DFT results

Q: What does PBE give for Al3FeCo2Ni2 (I4mm, #107)?
A: The mean density of states in a window of roughly ±0.4 eV centred on EF is 0.561 states/eV per atom, the spin polarization P close to the Fermi level is -20.02 % and the maximum local spin moment is 2.760 μ_B.

Task: estimate the PBEsol result for ordered Cd0.75Zn0.25Se (Cm, #8).
Answer: unit cell dimension a 15.64 Å, b 4.214 Å, cell length c 7.320 Å, density 5.588 g/cm^3, mean nearest-neighbor separation 2.540 Å and β angle of the conventional unit cell 117.7 °